Simulation summary

the aqueous half-reaction [RuF2(OH)2(H2O)2] + H⁺ + e⁻ ⇌ [RuF2(OH)(H2O)3]
functional: LC-ωPBE-D3(BJ)/SMD//B3LYP-D4 with no outer waters
remark: the same calculation in ωB97M-V/SMD missed its lab check; the method's mean absolute error on like measurements is 0.44 V
standard reduction potential vs SHE: 0.73 V

the aqueous half-reaction [Ir(OH)4(H2O)2] + H⁺ + e⁻ ⇌ [Ir(OH)3(H2O)3]
functional: ωB97M-V/SMD//B3LYP-D4 with 12 explicit outer waters
remark: the method's mean absolute error on like measurements is 0.19 V
standard reduction potential vs SHE: 1.04 V

aqueous half-reaction [MoO(OH)3(H2O)] + H2O + e⁻ ⇌ [Mo(OH)5(H2O)]⁻
functional: r2SCAN-D4/SMD//B3LYP-D4 with 12 explicit outer waters
remark: the method's mean absolute error on like measurements is 0.30 V
standard reduction potential vs SHE: -0.93 V

aqueous half-reaction [SnCl4(OH)2]²⁻ + 2 H⁺ + 2 e⁻ ⇌ [SnCl4]²⁻ + 2 H2O
functional: PBE0-D3(BJ)/SMD//B3LYP-D4 with no outer waters
remark: the same calculation in ωB97M-V/SMD missed its lab check; the method's mean absolute error on like measurements is 0.38 V
standard reduction potential vs SHE: 0.36 V

aqueous half-reaction [Cu(H2O)6]²⁺ + e⁻ ⇌ [Cu(H2O)4]⁺ + 2 H2O
functional: LC-ωPBE-D3(BJ)/SMD//B3LYP-D4 with no outer waters and a literature proton hydration energy
remark: the same calculation in ωB97M-V/SMD missed its lab check; the method's mean absolute error on like measurements is 0.44 V
standard reduction potential vs SHE: 0.81 V

aqueous half-reaction [RuF4(H2O)2] + e⁻ ⇌ [RuF4(H2O)2]⁻
functional: PBE0-D3(BJ)/SMD//B3LYP-D4 with 12 explicit outer waters
remark: the method's mean absolute error on like measurements is 0.19 V
standard reduction potential vs SHE: 0.79 V

half-reaction [Mo(OH)3(H2O)3]⁺(aq) + H⁺(aq) + e⁻ → [Mo(OH)2(H2O)4]⁺(aq)
functional: r2SCAN-D4/SMD//B3LYP-D4 with no outer waters
remark: the same calculation in ωB97M-V/SMD missed its lab check; the method's mean absolute error on like measurements is 0.26 V
standard reduction potential vs SHE: -0.45 V

aqueous half-reaction [FeF3(H2O)3] + e⁻ ⇌ [FeF3(H2O)2]⁻ + H2O
functional: LC-ωPBE-D3(BJ)/SMD//B3LYP-D4 with no outer waters and a literature proton hydration energy
remark: the same calculation in ωB97M-V/SMD missed its lab check; the method's mean absolute error on like measurements is 0.44 V
standard reduction potential vs SHE: 0.21 V

the aqueous half-reaction [CrF3(H2O)3] + e⁻ ⇌ [CrF3(H2O)2]⁻ + H2O
functional: ωB97M-V/SMD//B3LYP-D4 with 12 explicit outer waters
remark: the method's mean absolute error on like measurements is 0.19 V
standard reduction potential vs SHE: -0.91 V

aqueous half-reaction [Fe(OH)4]⁻ + H⁺ + e⁻ ⇌ [Fe(OH)3(H2O)]⁻
functional: LC-ωPBE-D3(BJ)/SMD//B3LYP-D4 with no outer waters
remark: the same calculation in ωB97M-V/SMD missed its lab check; the method's mean absolute error on like measurements is 0.44 V
standard reduction potential vs SHE: 0.18 V

aqueous half-reaction [Cu(OH)4]⁻ + H⁺ + e⁻ ⇌ [Cu(OH)3(H2O)]⁻
functional: ωB97M-V/SMD//B3LYP-D4 with no outer waters
remark: this method missed its lab check; the method's mean absolute error on like measurements is 0.49 V
standard reduction potential vs SHE: 1.65 V

aqueous half-reaction [Ni(OH)(H2O)5]²⁺ + e⁻ ⇌ [Ni(OH)(H2O)5]⁺
functional: PBE0-D3(BJ)/SMD//B3LYP-D4 with no outer waters and a literature proton hydration energy
remark: the same calculation in ωB97M-V/SMD missed its lab check; the method's mean absolute error on like measurements is 0.38 V; a ligand is largely a radical, so the oxidation state is only formal
standard reduction potential vs SHE: 2.09 V

aqueous [VOF2(H2O)3]⁺/[VOF2(H2O)3] redox couple
functional: r2SCAN-D4/SMD//B3LYP-D4 with no outer waters and a literature proton hydration energy
remark: the same calculation in ωB97M-V/SMD missed its lab check; the method's mean absolute error on like measurements is 0.26 V
standard reduction potential vs SHE: 1.00 V

aqueous half-reaction [MoO(OH)3(H2O)] + H2O + H⁺ + e⁻ ⇌ [Mo(OH)4(H2O)2]
functional: PBE0-D3(BJ)/SMD//B3LYP-D4 with 12 explicit outer waters
remark: the method's mean absolute error on like measurements is 0.19 V
standard reduction potential vs SHE: -0.37 V

aqueous half-reaction [Ir(OH)6]²⁻ + e⁻ ⇌ [Ir(OH)6]³⁻
functional: PBE0-D3(BJ)/SMD//B3LYP-D4 with 12 explicit outer waters
remark: the method's mean absolute error on like measurements is 0.19 V
standard reduction potential vs SHE: -0.33 V

aqueous half-reaction [VO(OH)(H2O)4]²⁺ + e⁻ ⇌ [VO(OH)(H2O)4]⁺
functional: LC-ωPBE-D3(BJ)/SMD//B3LYP-D4 with no outer waters and a literature proton hydration energy
remark: the same calculation in ωB97M-V/SMD missed its lab check; the method's mean absolute error on like measurements is 0.44 V
standard reduction potential vs SHE: 1.74 V

aqueous half-reaction [Fe(CN)4(H2O)2]⁻ + e⁻ ⇌ [Fe(CN)4(H2O)2]²⁻, ligand, in any protonation state: cyanide
functional: PBE0-D3(BJ)/SMD//B3LYP-D4 with 12 explicit outer waters
remark: the method's mean absolute error on like measurements is 0.19 V; a species may have a lower form
standard reduction potential vs SHE: 0.45 V

aqueous half-reaction [CuF3(H2O)3]⁻ + e⁻ ⇌ [CuF3]²⁻ + 3 H2O
functional: ωB97M-V/SMD//B3LYP-D4 with 12 explicit outer waters
remark: the method's mean absolute error on like measurements is 0.19 V; a species may have a lower form
standard reduction potential vs SHE: -0.15 V

aqueous half-reaction [Cr(H2O)6]³⁺ + e⁻ ⇌ [Cr(H2O)6]²⁺
functional: PBE0-D3(BJ)/SMD//B3LYP-D4 with no outer waters and a literature proton hydration energy
remark: the same calculation in ωB97M-V/SMD missed its lab check; the method's mean absolute error on like measurements is 0.38 V
standard reduction potential vs SHE: 0.38 V

aqueous half-reaction [MoOF(OH)4]²⁻ + H⁺ + e⁻ ⇌ [MoF(OH)5]²⁻
functional: PBE0-D3(BJ)/SMD//B3LYP-D4 with 12 explicit outer waters
remark: the method's mean absolute error on like measurements is 0.19 V
standard reduction potential vs SHE: -0.33 V